When AlGaInP3 (#8) (at 2 GPa) is calculated with DFT-PBEsol, the calculated bandgap is 1.43 eV.
When CHfN2V2 (#156) is calculated with MACE-MPA-0 (machine-learned potential), the bulk modulus B is 266 GPa.
When Mo2N5Zr3 (#166) (at 2 GPa) is calculated with DFT-PBE, the density of states within about 0.2 eV of the Fermi energy is 0.480 states/eV per atom.
When Al4S3Se3 (#10) is calculated with revPBE+D3(BJ), the calculated lowest direct bandgap is 0.662 eV.